DFT results

* [Fe(C₅H₉NO₂)(OH)(H₂O)₄]²⁺ in aqueous solution, octahedral, sextet, ligand bound by 1 carboxyl O, protonated at amine N; ligand, in any protonation state: L-prolinate: B3LYP-D4/C-PCM with 12 explicit outer waters average Fe–O bond distance for coordinated carboxy groups 2.028 angstrom, Fe–O(H) bond length (avg.) 1.880 angstrom, average Fe–O distance to the coordinated water molecules 2.106 angstrom, number of solute–outer water hydrogen bonds with the solute as donor 9, number of hydrogen bonds accepted from outer-sphere water molecules 4